Calculations on HfSiOTe3 [Cmmm] with DFT (r2SCAN) yield a bulk elastic modulus of 44 GPa.
Calculations on TlLaSiO4 [P212121] (temperature: 300) with Boltzmann equation in r2SCAN yield an average κL at 300 K (BTE, r2SCAN) of 1.57 W m⁻¹ K⁻¹, a minimum over directions of the lattice thermal conductivity κl at 300 K from r2SCAN Boltzmann transport of 1.52 W m⁻¹ K⁻¹, a ratio of κL in the most conductive direction to that in the least conductive at 300 K (Boltzmann transport, r²SCAN) of 1.05, a r2SCAN average phonon linewidth-to-frequency ratio at 300 K of 2.6 % and a proportion of κL due to wave-like phonon tunnelling at 300 K (Boltzmann equation, r2SCAN) of 18.23 %.
With DFT (r2SCAN), we obtain for the MgGa11Nb3O24(40-3) surface [Cm] a γ_surf of 0.99 J m⁻².
With r2SCAN+U, we obtain for BaSr3Mn4O12 [Im-3m] a bulk elastic modulus of 184 GPa.
With DFT (r2SCAN), we obtain for the Li2NiSi(111) surface [F-43m] (non-spin-polarized) a γ_surf of 0.79 J m⁻².
With r2SCAN+U, we obtain for PdV4O9 [P4/n] a V/N of 10.9 A^3/atom.
Calculations on BaSrLa2Sc2HfRu2As2O8 [I4mm] with DFT (r2SCAN) yield a crystallographic density Dx of 7.07 g/cc, an E_compound − E_competing phases of 43 meV/atom, a cohesive energy of 6.43 eV per atom and a D(EF) of 0.23 per eV per atom.
Calculations on K5Au(CN)4 [R3m] with r2SCAN+rVV10 yield a magnetic moment per atom of 0.00 μB/atom.